{"compound": "initially bare amorphous HfO2, then modified (added HBr: 7.5 per nm²)", "system": "recoil ejection of Br from the surface, kick along the outward normal to the Br atom, which has no covalent bonds to the surface and lies 2.23 Å below the highest atom, 1.19 nm² cell at 0 K, one trajectory after a recoil of 5.44 eV", "method": "r2SCAN molecular dynamics", "remark": "a learned potential made the glass", "Br rise (t = 119.8 fs) [Å]": 3.51, "Br rise (t = 142.3 fs) [Å]": 4.02, "Br rise (t = 164.8 fs) [Å]": 4.50}